Computed values

Calculations on Ag on a lattice site in diamond (C) (charge +1, spin 1, about C3v symmetry, nucleus: C with 4 C at 1.48 to 1.56 Å, 1.48 Å from the atom with the most spin, mean of 6 alike) with PBEsol on HSE06 geometries yield an isotropic HFCC for ¹³C of -4.67 MHz, an axial component b of the carbon-13 hyperfine tensor (A∥ = a + 2b) of 0.98 MHz and a net spin within the atom's Voronoi cell of 0.016 electrons.
With DD-PBE0 on HSE06 geometries, we obtain for Si-site Pt in 3C-SiC (F-43m) (3C polytype, charge 0, spin 1, about Cs symmetry, nucleus: C with 3 Si at 1.84 to 1.88 Å and 1 Pt at 2.04 Å, 2.04 Å from the atom with the most spin, mean of 2 alike) (remark: the ground state is unsure) an isotropic HFCC for ¹³C of 7.53 MHz, an axial component b of the carbon-13 hyperfine tensor (A∥ = a + 2b) of 7.48 MHz and a net spin within the atom's Voronoi cell of 0.191 electrons.